| compound | space group | method | result | experiment |
|---|---|---|---|---|
| tetrabromostannane (SnBr₄) | No. 14 | r²SCAN+rVV10 | mass per unit volume 4.11 g cm⁻³; E_hull (compound itself excluded from the hull) -157 meV per atom; cohesive energy 2.62 eV/atom | density = 3.7 g/cm³ (298 K), cohesive energy = 2.28 eV per atom (heats of formation) |
| thallic chloride (TlCl₃) | No. 58 | r²SCAN+rVV10 | net magnetization 0.00 Bohr magnetons per atom | - |
| NiInSbO6 | P312 | r²SCAN+rVV10 | mass per unit volume 6.57 g cm⁻³; E_hull (compound itself excluded from the hull) 37 meV per atom; cohesive energy 4.52 eV/atom | - |
| TiNiPt2 | Cmcm | DFT (r2SCAN) | mass per unit volume 14.82 g cm⁻³; cohesive energy 5.99 eV/atom; density of states at the Fermi level 0.24 per eV per atom | - |